{"formula": "Mg3Cd3Zn6Se8S4", "sg": "Cm", "xc": "PBEsol", "mean S–neighbor distance (4 nearest neighbors) [Å]": 2.410, "mean Se–neighbor distance (4 nearest neighbors) [Å]": 2.524}
{"formula": "monoclinic HfZrTiGeO8", "sg": "P2, No. 3", "xc": "PBE", "remark": "doubtful", "m_h* (harmonic average over directions) [mₑ]": 2.292}
{"formula": "defect stannite zinc thiogallate", "case": "(101)-oriented surface, 9.3 Å film", "xc": "PBE+U", "remark": "doubtful: it includes the strain energy of another functional's geometry", "specific surface energy [J/m2]": 0.5}
{"formula": "wurtzite boron phosphide", "sg": "P63mc, No. 186", "case": "neutral phosphorus antisite on the boron site (P_B), 36-atom cell, P-rich", "xc": "PBE+D4", "remark": "doubtful: it includes the strain energy of another functional's geometry", "E_f [eV]": 2.6}
{"formula": "InGaAlP3", "sg": "Cm", "case": "(010) surface, 6.0 Å film", "xc": "PBE0@PBE", "ionization energy [eV]": 6.3}
{"formula": "Ga4Se3S", "case": "two-dimensional structure", "xc": "PBEsol", "ionization energy [eV]": 6.0}
{"formula": "Th2Se3S3", "sg": "Pm", "xc": "LDA", "volume per atom [A^3/atom]": 26}
{"formula": "In4AlN5", "sg": "C2/m", "xc": "PBEsol", "transverse acoustic velocity v_T in polycrystalline form [km/s]": 3.799, "θ_D from elastic constants [K]": 553.1}
{"formula": "PbV2O6", "sg": "C2/m", "xc": "LDA", "remark": "doubtful", "CBM effective mass [mₑ]": 6.07}
{"formula": "TiO2", "sg": "Pnma", "experimental value": "TiO2 (rutile, P42/mnm): formation enthalpy = -3.26 eV/atom (298.15 K)", "xc": "SevenNet-l3i5 (machine-learned potential)", "heat of formation [eV atom⁻¹]": -3.0}
{"formula": "tetragonal Ti2CO2", "sg": "I-4m2, No. 119", "case": "(100)-oriented surface, 9.8 Å film", "xc": "HSE06", "conduction band minimum below the vacuum level [eV]": 3.8}
{"formula": "Cs2Ag4Cl4IBr", "sg": "Pm", "xc": "PBEsol", "heat of formation [eV atom⁻¹]": -1.0}